Computed values

1. Rh2CoLi2O6 [C2/m]: HSE06 calculated least direct gap 1.74 eV
2. Al2Cs3P3 [P21/m]: HSE06 calculated least direct gap 1.94 eV, calculated band gap with spin-orbit coupling 1.94 eV